Computed values

PET-MAD-S 1.6 (machine-learned potential) predicts that CsPH (C2/m) (in the CsAsH lattice) has an arithmetic mean of the Voigt and Reuss shear moduli of 4.60 GPa, a Hill-averaged Young's modulus of 11.50 GPa, a Poisson's ratio (Voigt–Reuss–Hill average) of 0.250, a longitudinal sound velocity vl (polycrystalline) of 2.105 km/s, a transverse elastic wave velocity in the polycrystal of 1.215 km/s and a Debye temperature ΘD from the average sound velocity of 130.3 K.
PBEsol gives Sc3IrZn2 (I4/mmm) (I4/mmm atomic arrangement with 67% mixed pairs) a V/N of 17.3 Å3/atom.
r²SCAN+rVV10 gives TiCoIrAl (P4222) (remark: doubtful: it includes the strain energy of another functional's geometry) a heat of formation of -0.82 eV per atom.
mTASK predicts that MnOsSi2 (P21) (at 12 GPa) has a density of states within about 0.2 eV of the Fermi energy of 0.199 states/eV per atom, a spin polarisation in the vicinity of the Fermi level of -71.87 % and a largest local magnetic moment (spin contribution) of 3.051 μ_B.